crystal	space group	functional	remark	ΔE$_{mix}$ vs. R3m CdS and R3m ZnS [meV/atom]
ordered Zn$_{0.375}$Cd$_{0.625}$S	Pm	SCAN+rVV10	doubtful: it includes the strain energy of another functional's geometry	18.06
ordered Zn$_{0.75}$Cd$_{0.25}$S	Pm	SCAN+rVV10	doubtful: it includes the strain energy of another functional's geometry	19.48